A neutral missing Mn atom (site 1 of 2) in Rb₂Mn₃Se₄ in Ibam (supercell size: 36 atoms) was studied in PBEsol+DMFT (remark: not the ground state), where its largest lasting moment of a d shell in the paramagnet equals 4.752 μB and its largest instantaneous moment of a d shell equals 4.780 μB. Within PBEsol+DMFT, a (001)-oriented surface of ScNi₂Ge₃ in I4/mmm (film 11.9 angstroms in thickness) is found to have a largest lasting moment of a d shell in the paramagnet of 0.071 μB, a largest instantaneous moment of a d shell of 0.984 μB and a mass enhancement of the quasiparticles of 1.103. Within PBEsol+DMFT, the (001) surface of WCr2 in I4/mmm (13.2 Å film) is found to have a largest lasting moment of a d shell in the paramagnet of 1.836 μB, a largest instantaneous moment of a d shell of 2.708 μB and a mass enhancement of the quasiparticles of 2.567. A neutral missing Nb atom in Ta₂Nb₂VN₅ in P6̄m2 (supercell size: 40 atoms) was studied in PBEsol+DMFT, where its largest lasting moment of a d shell in the paramagnet equals 0.159 μB and its largest instantaneous moment of a d shell equals 1.696 μB. Within PBEsol+DMFT, MnBiO₄ in Cmmm is found to have a largest lasting moment of a d shell in the paramagnet of 3.370 μB and a largest instantaneous moment of a d shell of 3.547 μB. Within PBEsol+DMFT, PdCr₂Te₄ in I4₁/amd is found to have a largest lasting moment of a d shell in the paramagnet of 3.327 μB and a largest instantaneous moment of a d shell of 3.553 μB. TaCr₂ in I4₁/amd was studied in PBEsol+DMFT, where its largest lasting moment of a d shell in the paramagnet equals 0.209 μB, its largest instantaneous moment of a d shell equals 1.967 μB and its mass enhancement of the quasiparticles equals 1.218. Within PBEsol+DMFT, a (010)-oriented surface of Ag₂Cr₂SiS₆ in C2/m (film 15.4 angstroms in thickness) (remark: not the ground state) is found to have a largest lasting moment of a d shell in the paramagnet of 3.166 μB and a largest instantaneous moment of a d shell of 3.381 μB. A (001)-oriented surface of TiNi₂Cu in Pmmn (film 4.4 angstroms in thickness) was studied in PBEsol+DMFT, where its largest lasting moment of a d shell in the paramagnet equals 0.170 μB, its largest instantaneous moment of a d shell equals 1.648 μB and its mass enhancement of the quasiparticles equals 1.221. Within PBEsol+DMFT, a neutral missing Ni atom (site 1 of 5) in CrNi₁₄Cu in P4/mmm (supercell size: 32 atoms) is found to have a largest lasting moment of a d shell in the paramagnet of 2.705 μB and a largest instantaneous moment of a d shell of 3.225 μB. Within PBEsol+DMFT, BaNb₄O₆ in P4/mmm is found to have a largest lasting moment of a d shell in the paramagnet of 0.144 μB and a largest instantaneous moment of a d shell of 1.545 μB. Within PBEsol+DMFT, AlVO₄ in P2/c is found to have a largest lasting moment of a d shell in the paramagnet of 0.000 μB and a largest instantaneous moment of a d shell of 1.439 μB. Se-site Sb (site 3 of 4) in W₃VSe₈ in P6̄m2 (1 out of 24) was studied in PBEsol+DMFT, where its largest lasting moment of a d shell in the paramagnet equals 0.619 μB and its largest instantaneous moment of a d shell equals 1.905 μB. hexagonal SrNiO₃ in P6₃/mmc was studied in PBEsol+DMFT, where its largest lasting moment of a d shell in the paramagnet equals 0.043 μB and its largest instantaneous moment of a d shell equals 1.180 μB. Within PBEsol+DMFT, Cu-site Fe in stannite Cu₂CdSnTe₄ (doped with 25% iron) is found to have a largest lasting moment of a d shell in the paramagnet of 2.848 μB and a largest instantaneous moment of a d shell of 2.917 μB. Within PBEsol+DMFT, neutral Cr on the Al site (next to 8 Al, 2 Cr and 2 Ti) in TiCrAl₆ in P4/mmm (supercell size: 32 atoms) is found to have a largest lasting moment of a d shell in the paramagnet of 2.492 μB and a largest instantaneous moment of a d shell of 3.038 μB. The (100) surface of CrP2 in C2/m (3.5 Å film) was studied in PBEsol+DMFT, where its largest lasting moment of a d shell in the paramagnet equals 0.820 μB, its largest instantaneous moment of a d shell equals 2.105 μB and its mass enhancement of the quasiparticles equals 2.027. Within PBEsol+DMFT, Mn-site Re in Zr₂MnCu in P4/mmm (1 out of 8) is found to have a largest lasting moment of a d shell in the paramagnet of 0.299 μB and a largest instantaneous moment of a d shell of 1.871 μB. Within PBEsol+DMFT, the (110) surface of TiNbVSn in F-43m (6.8 Å film) is found to have a largest lasting moment of a d shell in the paramagnet of 1.593 μB, a largest instantaneous moment of a d shell of 2.478 μB and a mass enhancement of the quasiparticles of 1.940. Within PBEsol+DMFT, Pt-site Au in RhPtSi in F4̄3m (1 out of 8) is found to have a largest lasting moment of a d shell in the paramagnet of 0.053 μB and a largest instantaneous moment of a d shell of 1.166 μB. Within PBEsol+DMFT, CrF₅ in C2/c is found to have a largest lasting moment of a d shell in the paramagnet of 1.004 μB and a largest instantaneous moment of a d shell of 1.684 μB. Within PBEsol+DMFT, Nb2CrFe2Ru in C2/m is found to have a largest lasting moment of a d shell in the paramagnet of 0.541 μB, a largest instantaneous moment of a d shell of 2.004 μB and a mass enhancement of the quasiparticles of 1.462. Within PBEsol+DMFT, the (10-10) surface of FeAl6Si2 in P-62m (17.3 Å film) is found to have a largest lasting moment of a d shell in the paramagnet of 0.236 μB, a largest instantaneous moment of a d shell of 1.611 μB and a mass enhancement of the quasiparticles of 1.145. A (001)-oriented surface of IrCo₈ in I4/mmm (film 3.5 angstroms in thickness) was studied in PBEsol+DMFT, where its largest lasting moment of a d shell in the paramagnet equals 1.371 μB, its largest instantaneous moment of a d shell equals 1.801 μB and its mass enhancement of the quasiparticles equals 4.072.